| Compound | Symmetry | Case | Method | Strain energy [meV atom⁻¹] | Mean biaxial stress (tension positive) [GPa] |
|---|---|---|---|---|---|
| Ni3CoSi8 | Pm-3m | +1% (001) biaxial strain | DFT (PBE) | 1.775 | 2.086 |
| CaF2-type cobalt disilicide | - | -1% (001) biaxial strain | GFN1-xTB (tight binding) | 1.054 | -1.347 |